First-principles data

crystal	functional	remark	reaction threshold energy from thermochemistry at 0 K [eV]
gas-phase ion-pair formation e⁻ + SiMeBr → SiBr⁺ + CH3⁻ + e⁻	B2GP-PLYP-D3(BJ)//ωB97X-D3(BJ)	not checked against measurements	10.28